Simulation summary

NiPdSi2 (space group Pmn21) was studied in GGA-PBEsol (remark: without LO-TO splitting), where its top zone-centre optical mode equals 435 cm^-1.
Within GGA-PBEsol, a neutral Sb vacancy (next to 2 Al and 2 B) in InBAl2Sb4 (space group Pmm2) (32-atom cell) is found to have an average outward movement of the atoms coordinating the defect site of 0.095 Å and a displacement d_max of the most displaced host atom of 0.665 Å.
A sheet of WSSe (space group Cm) (2 layers) was studied in r²SCAN+D3(BJ), where its electron affinity equals 3.73 eV.
A neutral molybdenum-site vacancy (VMo) in WMoSeTe3 (space group P3m1) (24 atoms/cell) was studied in rev-vdW-DF2, where its average outward movement of the atoms coordinating the defect site equals -0.032 Å and its displacement d_max of the most displaced host atom equals 0.107 Å.
The (010) surface of Ga3AlP2As2 (space group Cm) (8.0 Å film) was studied in MS2, where its ionisation energy equals 5.51 eV.
Within r²SCAN, La3VO6 (space group P-62m) is found to have a maximum atom-resolved spin moment of 1.761 μB.
The (111) face of fcc nickel (thickness t = 8.1 Å) was studied in WC, where its E_surf equals 2.25 J m⁻². When Ni (Fm-3m) is measured, the mean surface energy is 2.28 J/m² (solid-vapor surface).
Within r²SCAN, a neutral silicon antisite on the titanium site (SiTi) (site 2 of 3) in TaTi3Si4 (space group Pmmm) (32 atoms/cell) is found to have an average outward movement of the atoms coordinating the defect site of 0.039 Å and a displacement d_max of the most displaced host atom of 0.304 Å.
Aluminum incorporated on the beryllium sublattice (AlBe) (4-fold site) in CaBe2Ge2 (space group Cmme) (1 out of 12) was studied in GGA-PBE, where its ΔE_sub equals 0.01 eV.
Within GGA-PBE, Na2LiAlF6 (space group Fm-3m) is found to have a G_Hill of 33.51 GPa, a polycrystalline Young's modulus (Hill) of 84.25 GPa, a second-order elastic constant C11 of 94.07 GPa, a second-order elastic constant C12 of 39.67 GPa, a second-order elastic constant C44 of 38.53 GPa and a highest Γ-point phonon frequency of the simulation cell of 589.6 cm^-1.
Within GGA-PBEsol, a neutral gallium antisite on the copper site (GaCu) in Cu2GaInO4 (space group P-3m1) (32-atom cell, μ_i = μ_i(pure element)) is found to have a formation enthalpy of -0.14 eV.
Within GGA-PBE, the (11-20) face of InAl2P2As (space group P3m1) (thickness t = 8.0 Å) is found to have an electron affinity of 4.15 eV.
Within GGA-PBEsol, the (001) surface of orthorhombic PtSi (space group Pnma) (5.9 Å film) is found to have a WF of 4.78 eV. Experimentally, PtSi (Pnma) has a work function of 4.97 eV.
A neutral gallium-site vacancy (VGa) in GaInAsSb (space group Pmm2) (32-atom cell, μ_i = μ_i(pure element)) was studied in PBEsol+D3 (remark: doubtful: it includes the strain energy of another functional's geometry), where its formation enthalpy equals 2.29 eV.
ordered Sn1.5Si3.5C (space group Cm) was studied in PBEsol+D3(BJ) (remark: doubtful: it includes the strain energy of another functional's geometry), where its formation energy equals 0.28 eV/atom.
Within PET-OMAD-S (machine-learned potential), ordered Si0.5Ge2.5C2 (space group Cm) is found to have a formation energy of 0.74 eV/atom.